Formula  System  Theory  Energy relative to the unstrained cell [meV/atom]  Mean in-plane stress, positive in tension [GPa]
wurtzite gallium phosphide  +1.2% equibiaxial strain in (10-10)  PET-OMAD-S (machine-learned potential)  2.946  1.902